We ran PET-OMAD-S+D3(BJ) (machine-learned potential) on ZrHf2S5Se [P3m1, No. 156] and found that its formation energy is -1.6 eV per atom.
We ran mBEEF on LiBi2NbSe6 [C2/m] (remark: doubtful: it includes the strain energy of another functional's geometry) and found that its formation energy is -0.4 eV per atom.
We ran r2SCAN on RhCoNi2Pt2 [Cm] and found that its formation energy is 0.0 eV per atom.
We ran PET-OMat-S (machine-learned potential) on Ti2CoAl3 [P63/mmc] and found that its formation energy is -0.4 eV per atom.
We ran PET-OMat-S (machine-learned potential) on Sn2CdPbTe4 [Imma, No. 74] and found that its formation energy is -0.3 eV per atom.
We ran r2SCAN on Zr2Cu3AgGe4 [C222] and found that its formation energy is -0.2 eV per atom.
We ran SevenNet-0 (machine-learned potential) on AgNi2S4 [Fd-3m, No. 227] and found that its formation energy is -0.2 eV per atom.
When Ag3Sc [P4/nmm, No. 129] is calculated with PBEsol, the formation energy is -0.1 eV per atom.
When NiRu2Co [P4/mmm, No. 123] is calculated with PET-OMat-S (machine-learned potential), the formation energy is 0.2 eV per atom.
When ZnPt2IrSc4 [R-3m, No. 166] is calculated with BEEF-vdW, the formation energy is -1.0 eV per atom.
We ran r2SCAN on Ba4NiAu [C2/m] and found that its formation energy is -0.2 eV per atom.
We ran N12 on HfPo [P63/mmc, No. 194] and found that its formation energy is 0.0 eV per atom.
We ran r2SCAN on Ga2Cu3Au3 [Pmmm, No. 47] and found that its formation energy is -0.1 eV per atom.
We ran SevenNet-l3i5 (machine-learned potential) on La2NBi [P4/nmm, No. 129] and found that its formation energy is -1.3 eV per atom.
When Sn3Ge7Pb2 [Cm, No. 8] is calculated with rev-vdW-DF2, the formation energy is 0.2 eV per atom.
When BaB2F8 [P-3m1, No. 164] is calculated with LDA (remark: doubtful: it includes the strain energy of another functional's geometry), the formation energy is -3.4 eV per atom.
We ran PBEsol on PdHfP [P-62m, No. 189] and found that its formation energy is -1.1 eV per atom.
When Sn4Ni8CaSr [I422, No. 97] is calculated with WC (remark: doubtful: it includes the strain energy of another functional's geometry), the formation energy is -0.4 eV per atom.
When In2AuAgTe4 [I-4, No. 82] is calculated with PBEsol, the formation energy is -0.2 eV per atom.
When ZnIn2S2TeSe [P1] is calculated with r2SCAN, the formation energy is -0.7 eV per atom.
We ran r2SCAN on AlRuSr2O6 [Fm-3m, No. 225] (remark: not the ground state) and found that its formation energy is -2.7 eV per atom.
When Ga3B3As4Bi2 [P3m1, No. 156] is calculated with r2SCAN, the formation energy is 0.2 eV per atom.
We ran HSE06+D3(BJ) on AuBF5 [P4/n, No. 85] and found that its formation energy is -2.0 eV per atom.
When tiemannite (HgSe) is calculated with LDA, the formation energy is -0.2 eV per atom. In experiments on HgSe (F-43m), the formation enthalpy is -10.35 kcal/mol (298 K).
We ran HSE06 on Mo5Al [Cmmm, No. 65] and found that its formation energy is -0.1 eV per atom.
When W2Ti2SSe7 [P3m1, No. 156] is calculated with SOGGA (remark: doubtful: it includes the strain energy of another functional's geometry), the formation energy is -0.8 eV per atom.
When SrBa4O5 [I4/m, No. 87] is calculated with rSCAN, the formation energy is -2.8 eV per atom.
We ran LDA on SnAu3 [Fm-3m, No. 225] and found that its formation energy is 0.0 eV per atom.
When YGaN2 [C2/m] is calculated with WC (remark: doubtful: it includes the strain energy of another functional's geometry), the formation energy is -1.1 eV per atom.
We ran PBEsol on HgCu5 [Amm2] and found that its formation energy is 0.1 eV per atom.
When SnCdPb6S8 [P2/m, No. 10] is calculated with GAM (remark: doubtful: it includes the strain energy of another functional's geometry), the formation energy is -0.4 eV per atom.
When CoTa4Nb5 [P4/mmm, No. 123] is calculated with r2SCAN, the formation energy is 0.0 eV per atom.